Computed values

## clean rutile SnO$_{2}$ (110) surface, ordered monolayer of C6H6O (R-OH → RO* + H*, R = phenyl, H* on a surface anion), Γ = 2.33 molecules nm⁻², 1/cell
r²SCAN+rVV10 on rev-vdW-DF2 geometries results
remark: this kind of calculation missed its lab check; sensitive to the slab's thickness; such changes were mostly too negative
change in work function after coating, taken as the vacuum-level step with band bending neglected: -1.41 eV

## clean rutile GeO$_{2}$ (110) surface, ordered monolayer of the phosphonic acid C6H7O3P (R-PO(OH)2 → RPO3H* + H*, R = phenyl, H* on a surface anion), Γ = 4.2 molecules nm⁻², 3/cell
BEEF-vdW on rev-vdW-DF2 geometries results
remark: this kind of calculation missed its lab check; sensitive to the slab's thickness; such changes were mostly too negative; not every molecule is bonded to the surface; protons moved, so the layer isn't quite the equation's product
change in work function after coating, taken as the vacuum-level step with band bending neglected: -3.01 eV

## bare Au(111), ordered monolayer of the alcohol C18H38O (R-OH → RO* + ½ H2, R = octadecyl), 5.49 molecules per nm², 2 per cell
rev-vdW-DF2 results
remark: this kind of calculation missed its lab check; such changes were mostly too negative; without the herringbone reconstruction
change in work function after coating (Δφ): -0.76 eV

## clean (100) facet of TiC, ordered monolayer of the thiol C10H5F17S (R-SH → RS* + ½ H2, R = 1H,1H,2H,2H-perfluorodecyl), Γ = 3.57 molecules nm⁻², 2/cell
rev-vdW-DF2 results
remark: this kind of calculation missed its lab check; such changes were mostly too negative
change in work function after coating (Δφ): -0.13 eV

## hydroxylated α-Al2O3(0001), with 15.3 bridging OH per nm², ordered monolayer of the aminosilane C10H16F9NSi (O-H* + R-SiMe2(NMe2) → O-SiMe2R* + HNMe2, R = 1H,1H,2H,2H-perfluorohexyl), 2.56 molecules per nm², 2 per cell
BEEF-vdW on rev-vdW-DF2 geometries results
remark: this kind of calculation missed its lab check; such changes were mostly too negative
change in work function after coating, taken as the vacuum-level step with band bending neglected: 1.24 eV

## clean (10-10) facet of AlN, ordered monolayer of the carboxylic acid C13H23F3O2 (R-COOH → RCOO* + H*, R = 12,12,12-trifluorododecyl, H* on a surface anion), Γ = 2.59 molecules nm⁻², 2/cell
rev-vdW-DF2 results
remark: this kind of calculation missed its lab check; such changes were mostly too negative
change in work function after coating, taken as the vacuum-level step with band bending neglected: -1.06 eV

## clean Ag(111) single-crystal surface, ordered monolayer of the thiol C11H24OS (R-SH → RS* + ½ H2, R = 11-hydroxyundecyl), Γ = 4.63 molecules nm⁻², 1/cell
rev-vdW-DF2 results
remark: this kind of calculation missed its lab check; without the metal adatoms that real thiolates bind; such changes were mostly too negative
change in work function after coating (Δφ): -0.24 eV

## clean Pd(111) single-crystal surface, ordered monolayer of the thiol C12H26S (R-SH → RS* + ½ H2, R = dodecyl), Γ = 5.09 molecules nm⁻², 1/cell
rev-vdW-DF2 results
remark: this kind of calculation missed its lab check; r2SCAN+rVV10's magnetism here may be an artefact; such changes were mostly too negative
change in work function after coating (Δφ): -1.95 eV